We ran transition-state theory on HSE06-D3(BJ)//r2SCAN+rVV10 on the reaction MoCp2H2 → MoH(C5H5)2* + H* (MoCp2H2 = bis(cyclopentadienyl)dihydridomolybdenum) on amorphous HfO$_2$ with 6.7 OH/nm² (1.19 nm² cell, gas at 10 Pa) (remark: r2SCAN+rVV10 missed its lab check on sticking probabilities; from a constrained structure, not a true saddle; one patch of a glass that a learned potential made; with estimated vibrations) and found that its log10(k/s⁻¹) from the adsorbed state at 250 °C is -13.6.
When the reaction O-[C3H9Si]* + LaCp3 → O-La(C5H5)2* + [C3H9Si]C5H5 (LaCp3 = tris(cyclopentadienyl)lanthanum) at a full inhibitor layer of (dimethylamino)trimethylsilane (bound by SiMe3(NMe2) + H* → SiC3H9* + C2H7N; 2.8 per nm²), less one molecule per cell, on amorphous SiO$_2$ with 4.1 OH/nm² (1.45 nm² cell, gas at 10 Pa) is calculated with transition-state theory on ωB97M-V//r2SCAN+rVV10 (remark: not checked against measurements; one patch of a glass that a learned potential made; the slab has a lower form; with estimated vibrations), the log10(k/s⁻¹) from the adsorbed state at 250 °C is -18.4.